the Cl-for-O substitution in amorphous In-Zn oxide with 5 In to every 1 Zn (O site with d(O–Zn) = 1.90 Å and d(O–In) = 2.09, 2.22 Å in the defect-free cell) was studied in DD-PBE0 (remark: a learned potential made the glass; not checked against measurements; one site in one model), where its Fermi level, counted upwards from the conduction band minimum, at which the ion takes two electrons and parts into a neutral O vacancy and a distant ion (charge +1) equals 1.69 eV.

An O atom (bonded to 2 Ga and 1 Zn; 2.95 Å from the defect) at interstitial H (charge -1; as H on metal; nearest metals Ga at 1.6 Å, Zn at 1.8 Å, Zn at 3.0 Å, Ga at 3.4 Å and Ga at 3.4 Å) in amorphous gallium-zinc oxide (2:1 Ga:Zn) was studied in DFT-r2SCAN (remark: such values missed their lab check; a learned potential made the glass; usually not the lowest form at this charge), where its ¹⁷O quadrupole coupling constant (C_Q) equals 5.74 MHz and its η (EFG) equals 0.08.

Within TASK on r²SCAN geometries, S-doped InAlP2 (P4̅m2), 6.25% S_P, 1.4×10²¹ cm⁻³ (ordered alloy phase, periodic dopants in the neutral charge state, undoped r2SCAN lattice vectors, spin-orbit effects omitted) (remark: the same calculation in HSE06 missed its lab check; the band edge that is followed isn't the host's outermost in this method) is found to have a calculated band gap change of the undoped host at the same electron concentration in a jellium background of -0.070 eV.

Within HSE06-D3(BJ)//r²SCAN+rVV10 with a ωB97M-V cluster correction, the etch step (*Ge)(*GeH)2Ge• + SF4(g) → (*Ge)(*GeH)2GeF + SF3(g) (the dangling bond taking F from SF4) on hydrogen-terminated germanium (110) with one Ge-H bond per top-layer atom (1.36 nm² surface cell) (remark: not checked against measurements; a structure isn't fully relaxed) is found to have a reaction energy from separated reactants to separated products of -0.72 eV.